MACE-MPA-0 (machine-learned potential) run on ordered In₀.₂₅Ga₀.₇₅Te (I-42m) (remark: doubtful: the cell and its end members may not have kept one structure) finished: energy of mixing from InTe and GaTe in the I4/mcm structure = 31.84 meV/atom
optB86b-vdW run on ordered In₀.₇₅Ga₀.₂₅Te (I422) (remark: doubtful: it includes the strain energy of another functional's geometry) finished: energy of mixing from InTe and GaTe in the I4/mcm structure = 24.89 meV/atom
PBEsol run on ordered In₀.₅Ga₀.₅Te (I222) (remark: doubtful: the cell and its end members may not have kept one structure) finished: energy of mixing from InTe and GaTe in the I4/mcm structure = 8.589 meV/atom